DFT results

CaCoNiGe2 [P42/mmc] | GGA-PBEsol | speed of sound (shear waves, polycrystal) 2.920 km/s | elastic Debye temperature θ_D 385.2 K
Na2CdSiSeS3 [Cmc21] | PET-OMat-S (machine-learned potential) | speed of sound (shear waves, polycrystal) 1.835 km/s | elastic Debye temperature θ_D 216.2 K
CrRh6Ag [P4/mmm] | GGA-PBEsol | speed of sound (shear waves, polycrystal) 3.359 km/s | elastic Debye temperature θ_D 466.9 K
Cs2MgSi [Cmcm] | SOGGA | speed of sound (shear waves, polycrystal) 1.333 km/s | elastic Debye temperature θ_D 130.2 K
Cr2TaWN4 [P3] | PET-OMat-S (machine-learned potential) | speed of sound (shear waves, polycrystal) 2.207 km/s | elastic Debye temperature θ_D 328.9 K
Rb2KCu3P2 [R-3m] | GGA-PBEsol | speed of sound (shear waves, polycrystal) 1.543 km/s | elastic Debye temperature θ_D 178.1 K
CdSr2O3 [C2/c] | GGA-PBEsol | speed of sound (shear waves, polycrystal) 2.959 km/s | elastic Debye temperature θ_D 394.7 K
Mg2GdCu [I4/mmm], on the lattice of Mg2GdAg | GGA-PBEsol | speed of sound (shear waves, polycrystal) 1.457 km/s | elastic Debye temperature θ_D 176.3 K
SnPtO4 [P2/m] | r²SCAN | speed of sound (shear waves, polycrystal) 3.219 km/s | elastic Debye temperature θ_D 473.8 K
KHSe [P21/m] | HSE (remark: doubtful: it relaxed to a cell whose proportions differ from the given one's by over 8%) | speed of sound (shear waves, polycrystal) 1.465 km/s | elastic Debye temperature θ_D 163.7 K
NpPd2Si2 [I4/mmm] | GGA-PBEsol (remark: not the ground state) | speed of sound (shear waves, polycrystal) 2.291 km/s | elastic Debye temperature θ_D 300.7 K
Mn2IrCo2PdAl2 [Imma] | SevenNet-l3i5 (machine-learned potential) | speed of sound (shear waves, polycrystal) 2.356 km/s | elastic Debye temperature θ_D 334.5 K
Cs2YbBrCl3 [Cmmm] | GGA-PBEsol | speed of sound (shear waves, polycrystal) 1.485 km/s | elastic Debye temperature θ_D 151.5 K
LaFeO3 [Imma] | r²SCAN | speed of sound (shear waves, polycrystal) 3.331 km/s | elastic Debye temperature θ_D 483.8 K
NbMoC2 [P-6] | PET-OMat-S (machine-learned potential) | speed of sound (shear waves, polycrystal) 4.633 km/s | elastic Debye temperature θ_D 688.6 K
LaCoNiGa5 [C2/c] | SevenNet-0 (machine-learned potential) | speed of sound (shear waves, polycrystal) 1.714 km/s | elastic Debye temperature θ_D 223.8 K
ScZnAlSn [Pmmm] | GGA-PBEsol | speed of sound (shear waves, polycrystal) 2.780 km/s | elastic Debye temperature θ_D 349.6 K
ScCr2B6 [P6/mmm] | r²SCAN | speed of sound (shear waves, polycrystal) 6.604 km/s | elastic Debye temperature θ_D 1058 K
Mn2IrCo2CuAl2 [Fmm2] | SevenNet-0 (machine-learned potential) | speed of sound (shear waves, polycrystal) 1.782 km/s | elastic Debye temperature θ_D 257.6 K
Ga2SSe2 [Cc] | r²SCAN | speed of sound (shear waves, polycrystal) 2.302 km/s | elastic Debye temperature θ_D 261.7 K
YHfPt6 [Amm2] | MACE-MPA-0 (machine-learned potential) | speed of sound (shear waves, polycrystal) 2.282 km/s | elastic Debye temperature θ_D 295.6 K
PdCuAuIn [Pmmm] | GGA-PBEsol | speed of sound (shear waves, polycrystal) 1.807 km/s | elastic Debye temperature θ_D 242.2 K
SrMnAgP [P4/nmm] | GGA-PBEsol | speed of sound (shear waves, polycrystal) 2.148 km/s | elastic Debye temperature θ_D 265.2 K
Sr2TaNbN2O4 [P4bm] | MACE-MPA-0 (machine-learned potential) | speed of sound (shear waves, polycrystal) 3.557 km/s | elastic Debye temperature θ_D 492.2 K